Crystal & Symmetry & Case & Method & Remark & ⁶⁹Ga principal hyperfine coupling constant (smallest in magnitude) [MHz] & Intermediate-magnitude principal value of the ⁶⁹Ga hyperfine tensor [MHz] & Largest-magnitude principal value of the ⁶⁹Ga hyperfine tensor [MHz] \\
\hline
beta-gallium sesquioxide & C2/m, #12 & Ag$_{\mathrm{Ga}}$, charge +1, spin 1/2, on the Ga site with 6 O at a mean 2.00 Å, about C1 symmetry, nucleus: Ga with 4 O at 1.83 to 1.85 Å, 1.85 Å from the atom with the most spin & HSE06 & the isotropic part lacks core polarization & -31.5 & -39.1 & -39.5 \\
wurtzite gallium mononitride & - & Ag$_{\mathrm{Ga}}$, charge +1, spin 3/2, about C3v symmetry, nucleus: Ga with 4 N at 1.93 to 1.96 Å, 3.24 Å from the atom with the most spin, mean of 3 alike & HSE06 & the isotropic part lacks core polarization & -21.0 & -23.1 & -23.5 \\